Simulation summary

K3La2YTe6 (space group C2/m); HSEsol (remark: doubtful: it includes the strain energy of another functional's geometry); ΔH_mix relative to KLaTe₂ (R3̄m) and KYTe₂ (R3̄m) 4.349 meV per atom